{"formula": "dissociation of adsorbed C2H6 into adsorbed C2H5 and H on Ir(111)", "xc": "harmonic transition-state theory on RPBE//rev-vdW-DF2", "remark": "the reactant is unbound in this method, so this means little", "log10(k1/s⁻¹), forward step, T = 200 °C": 4.2, "log10(k1/s⁻¹), forward step, T = 300 °C": 5.5, "log10(k1/s⁻¹), forward step, T = 400 °C": 6.4}
{"formula": "nitrided SiO2 on Si(110)", "case": "O atom (bonded to 2 Si at 1.61 to 1.68 Å with an angle of 148°; 3.4 Å from the defect's centre; 0.5 Å into the amorphous SiO2 from the interface) at a Si dangling bond (backed by three Si, a centre of the Pb family) (charge -1; 0.6 Å into the Si from the interface) in a stack", "xc": "r2SCAN ΔSCF on HSE06 geometries", "remark": "atoms' shifts narrowly missed their lab check; one small model of the interface", "O 1s binding energy shift relative to the average inside the defect-free amorphous SiO2 [eV]": -1.23}
{"formula": "NH2/NH-terminated amorphous Si3N4 (4.3 NH2/nm², 4.3 NH/nm²)", "case": "reaction N-H* + SiMe3(NMe2) → N-SiMe3* + HNMe2 (SiMe3(NMe2) = (dimethylamino)trimethylsilane), A = 1.16 nm², P = 10 Pa", "xc": "transition-state theory on r2SCAN+rVV10", "remark": "this method missed its lab check on sticking probabilities; its edge-sharing tetrahedra may be unusually reactive; one patch of a glass that a learned potential made; the slab has a lower form", "log10 of the site-normalised net rate (s⁻¹) at 150 °C, parallel reactions not considered": -10.9, "log10 of the site-normalised net rate (s⁻¹) at 250 °C, parallel reactions not considered": -9.2, "log10 of the site-normalised net rate (s⁻¹) at 350 °C, parallel reactions not considered": -8.1, "log10 of the site-normalised net rate (s⁻¹) at 450 °C, parallel reactions not considered": -7.3}
{"formula": "gaseous IrBr2⁻", "case": "triplet, anion of: iridium dibromide", "xc": "ωB97M-V//ωB97X-D3(BJ)", "remark": "the singlet is spin-contaminated, so the true gap is probably about twice this", "electronic energy difference (singlet minus triplet) [eV]": 0.40}
{"formula": "methylated amorphous SiO2 with 2.8 Si-CH3/nm² and 1.4 OH/nm² (model of SiOCH)", "case": "reaction O-H* + butanal → O-(butanal·H)*, A = 1.45 nm², P = 10 Pa", "xc": "transition-state theory on HSE06-D3(BJ)//r2SCAN+rVV10", "remark": "r2SCAN+rVV10 missed its lab check on sticking probabilities; one patch of a glass that a learned potential made; the product can fall back, so it assumes a further step that takes 1 s; the slab may have a lower form", "log10 of the site-normalised net rate (s⁻¹) at 150 °C, parallel reactions not considered": -13.0, "log10 of the site-normalised net rate (s⁻¹) at 250 °C, parallel reactions not considered": -10.7, "log10 of the site-normalised net rate (s⁻¹) at 350 °C, parallel reactions not considered": -9.2, "log10 of the site-normalised net rate (s⁻¹) at 450 °C, parallel reactions not considered": -9.1}
{"formula": "zinc-blende indium(III) phosphide", "sg": "F-43m, no. 216", "case": "native P interstitial (P_i), lowest-energy structure taken separately for each charge", "xc": "r2SCAN meta-GGA", "lowest diagonal component of the elastic dipole tensor in its principal axes, for charge state +1 and a Fermi level at the valence band edge (positive if it swells the crystal) [eV]": 3.8, "elastic dipole tensor, middle principal component, q = +1, EF at VBM, positive if the defect expands the lattice [eV]": 9.2, "P1 in the +1 charge state for EF = Ev (elastic dipole principal values ordered P1 ≥ P2 ≥ P3, positive for dilatation of the crystal) [eV]": 16.5}
{"formula": "elementary step RuO2* → RuO* + O* on C-covered Ru(0001) with 3.9 preadsorbed C atoms per nm²", "case": "cell cross-section 1.02 nm^2", "xc": "harmonic transition-state theory on optB88-vdW//rev-vdW-DF2", "remark": "the same calculation in rev-vdW-DF2 missed its lab check on clean surfaces' barriers; the search may have missed a lower arrangement of the layer; any barrier to entering the layer is left out", "log10 of the reactive uptake coefficient at 300 °C, excluding site blocking by the layer": 0.0}
{"formula": "bare W(110) against amorphous Si3N4 having 4.3 NH2 and 4.3 NH sites per nm²", "case": "initial uptake of MoCl5 after the inhibitor aniline (100 Pa; a full layer wherever it stays), at 10 Pa precursor", "xc": "transition-state theory on rev-vdW-DF2//r2SCAN+rVV10 (no better than guessing on published processes)", "remark": "this method missed its lab check on sticking probabilities; first steps on ideal surfaces, not a film's selectivity; one patch of a glass that a learned potential made; the slab has a lower form; this approach missed its lab check on selectivity; uptake on Si3N4 may be too high; uptake on W(110) may be too high", "log10 of the ratio of the uptake rate on W(110) to that on Si3N4 at 250 °C": 0.0, "log10 of the ratio of the uptake rate on W(110) to that on Si3N4 at 400 °C": 0.5}
{"formula": "initially bare bixbyite In2O3(111), after replacing 6.8 O per nm² by 2 Br each", "case": "reaction O(surface) + 2 HBr(g) → 2 Br(surface) + H2O(g), 1.78 nm² cell", "xc": "HSE06//r2SCAN+rVV10", "remark": "not checked against measurements; a rebuilt layer, which a real surface needn't reach", "average ΔE of reaction over the coverage range from zero to the present coverage [eV]": -1.68, "ΔEr averaged over the coverage interval starting at 5.1 nm⁻² and ending at this coverage [eV]": -0.98}
{"formula": "sapphire (aluminum oxide)", "case": "N–N complex (NO–NO), charge -1, spin 1/2, about C1 symmetry, nucleus: O with 4 Al at 1.86 to 1.99 Å, 2.74 Å from the atom with the most spin", "xc": "DD-PBE0 on HSE06 geometries", "isotropic hyperfine parameter a for ¹⁷O [MHz]": -10.9, "A_dip(¹⁷O) (A∥ = A_iso + 2A_dip) [MHz]": -4.02, "electric quadrupole interaction constant eQV_zz/h of O-17 [MHz]": 2.41, "∫(ρ↑ − ρ↓) dV over the atom's Voronoi cell [electrons]": 0.023}
{"formula": "gas-phase reaction CoCl2(tmeda) + H2 → CoHCl(tmeda) + HCl", "case": "tmeda: tetramethylethylenediamine", "xc": "transition-state theory on PBE0-D3(BJ)//ωB97M-V", "remark": "not checked against measurements; the saddle lies below the separated products; oxidative addition wasn't searched", "log10 of the pseudo-first-order rate coefficient (s⁻¹) at 200 °C under 100 Pa of the co-reactant": -9.7, "log10 of the pseudo-first-order rate coefficient (s⁻¹) at 300 °C under 100 Pa of the co-reactant": -6.5, "log10 of the pseudo-first-order rate coefficient (s⁻¹) at 400 °C under 100 Pa of the co-reactant": -4.3}
{"formula": "monoclinic zirconium dioxide", "case": "Os atom occupying a Zr lattice site (OsZr), M_tot = 1 μ_B at q = -3, M_tot = 0 μ_B at q = -4, metastable state at q = -4", "xc": "r2SCAN + one-dimensional multiphonon theory with HSE06 coupling", "remark": "one charge is never the lowest (negative U); it has rearranged away from the named sites; one charge would lose its carrier to a band; the repulsion is overstated; such values missed their lab check badly, and real capture can be far faster", "direct nonradiative multiphonon electron capture cross section at T = 300 K, initial charge state -3 [cm²]": 2e-24}